DFT results

SrVZnF6 (P312), (11-20) surface, 5.4 Å film
functional: vdW-DF-cx
E$_{vac}$ − E$_{CBM}$: 2.44 eV